Simulation summary

Compound	System	Method	Shortest bond from adsorbate B to surface Mo [Å]
B2H6 adsorbed on bare Mo(110)	coverage 0.89 per nm², reacted: split into B2H5 (on Mo) and H (on Mo), 2 B-H bonds opened	vdW-DF2	2.36